MoS2 with 20% WS2, doped with 10^20.05 cm⁻³ Nb, grown at 1100 °C with anion share 0.5 / VASP (PBEsol with hybrid band edges) (remark: an upper limit) / log₁₀ of the charge carried by compensating defects in e per cm³ 12
GaAs with a GaP content of 10% and zinc doping of 10^16.2 cm⁻³, for a growth temperature of 800 °C and an anion share of 0.5 / VASP (PBEsol with hybrid band edges) / log10 of the hole concentration in cm⁻³ 16.19 / log₁₀ of the charge carried by compensating defects in e per cm³ 13.71 / solid solubility as log10(atoms/cm³) 19.92 / dopant supersaturation -1.41 eV
MgO: MgO with 1 B, 1 O and 2 H added, and 2 Mg removed, in charge state −1, structure 0c2d95 / r²SCAN / relative energy (starting structure = 0) -7.73 eV
ThTe$_{2}$ (thorium ditelluride) in P6$_{3}$/m, (21-30) surface / r2SCAN+rVV10 / surface energy per unit area 0.47 J/m2